Simulation summary

| formula | symmetry | method | DOS at the Fermi level [per eV per atom] |
|---|---|---|---|
| AlRh₂V | I4/mmm | r2SCAN meta-GGA | 0.45 |
| BaCaPdSi₃ | Fmmm | r2SCAN meta-GGA | 0.39 |
| Al₂Ge₂MgSr | P3̄m1 | r2SCAN meta-GGA | 0.30 |
| Th3Pt4 | R-3 | r2SCAN meta-GGA | 0.61 |
| Ga₂Hf₅Sb | I4/mcm | r2SCAN meta-GGA | 0.86 |
| La₄S₂SeSi | P2/m | r2SCAN+rVV10 | 0.38 |
| Ir₇Ni₂Sr₃ | R3̄m | r2SCAN meta-GGA | 0.82 |
| Ga₂Pt₉Sc | P4/mmm | r2SCAN meta-GGA | 0.65 |
| O₁₂Pt₂Y₅ | C2/m | r2SCAN meta-GGA | 0.29 |
| CaNiGe | C2/m | r2SCAN meta-GGA | 0.48 |
| BaCo₂Fe₆O₂₄Sr₇ | Amm2 | r2SCAN+U | 0.14 |
| HfZrInC | R3m | r2SCAN meta-GGA | 0.23 |
| SmScSi | I4/mmm | r2SCAN meta-GGA | 0.52 |
| Al₂Si₄Sr₃ | C2/m | r2SCAN meta-GGA | 0.36 |
| Nb₃RuV | C2/m | r2SCAN meta-GGA | 0.62 |
| BaIn₂SnZn | Imm2 | r2SCAN meta-GGA | 0.27 |
| Al₂Ti₄Zn₃ | C2/m | r2SCAN meta-GGA | 0.49 |
| A15 Mo₃Si | Pm3̄n | r2SCAN meta-GGA | 0.44 |
| V2Pt9Zn | P4/mmm | r2SCAN meta-GGA | 0.71 |
| In₂LaMg₆ | P4/mmm | r2SCAN meta-GGA | 0.36 |
| HfTiW₄ | F4̄3m | r2SCAN meta-GGA | 0.36 |
| Mn₂Rh₃Zn | Cmmm | r2SCAN meta-GGA | 0.61 |
| GeS₄Sc₆ | Cmcm | r2SCAN meta-GGA | 0.48 |
| Ga₁₆Mg₁₃ | I4̄3m | r2SCAN meta-GGA | 0.38 |
| HfZr2Rh5 | Pbam | r2SCAN meta-GGA | 0.39 |
| Ca₅Mg₃ | P4/mmm | r2SCAN meta-GGA | 0.90 |
| HfPd₄Sc₅ | P4/mmm | r2SCAN meta-GGA | 0.71 |
| Ca₂SnZn₃ | Fmmm | r2SCAN meta-GGA | 0.36 |
| In₃Pt₃Sr | P6₃/m | r2SCAN meta-GGA | 0.27 |
| In₃Pt₄SnY₂ | P4̄m2 | r2SCAN meta-GGA | 0.33 |
| Au₅Ca₂Si₂ | P4/mmm | r2SCAN meta-GGA | 0.29 |
| TiZr | Pmc2₁ | r2SCAN meta-GGA | 0.74 |